Simulation summary

## BaSrMgP2 [Cmc21]
r²SCAN+rVV10 results
modulus of rigidity: 29 GPa
Young's modulus (Y): 72 GPa